Simulation summary

## a-SiO2 with an OH site density of 4.1 sites/nm², reaction O-H* + Ru(EtCp)(dmpd) → O-Ru(EtCp)* + Hdmpd (Ru(EtCp)(dmpd) = (2,4-dimethylpentadienyl)(ethylcyclopentadienyl)ruthenium) at a full inhibitor layer of (dimethylamino)trimethylsilane (bound by SiMe3(NMe2) + H* → SiC3H9* + C2H7N; 2.8 per nm²), surface cell area 1.45 nm², p = 10 Pa
transition-state theory on r2SCAN+rVV10 results
remark: not checked against measurements; from a constrained structure, not a true saddle; one patch of a glass that a learned potential made; the slab has a lower form; with estimated vibrations
Arrhenius activation energy of the reaction from the adsorbed state (250 °C): 2.66 eV
log10 of the prefactor of the reaction from the adsorbed state in s⁻¹ (250 °C): 13.4
log10 of the rate constant of the reaction from the adsorbed state in s⁻¹ (250 °C): -12.2
log10 of the reverse rate constant in s⁻¹ (250 °C): 8.0
log10 of the reaction probability per collision (250 °C): -26.6